Computed values

Q: What does rev-vdW-DF2 give for P incorporated interstitially just under the mixed Si–Ti termination of TiSi(210) (axes b < c < a, 1.0 P atoms/nm², most stable site up to 2.15 Å deep) (remark: metastable, as a structure with a displaced host atom lies over 1 eV lower)?
A: The vibrational frequency of P in the fixed host (lowest of three modes) is 281 cm⁻¹, the vibrational frequency of P in the fixed host (middle of three modes) is 362 cm⁻¹ and the vibrational frequency of P in the fixed host (highest of three modes) is 439 cm⁻¹.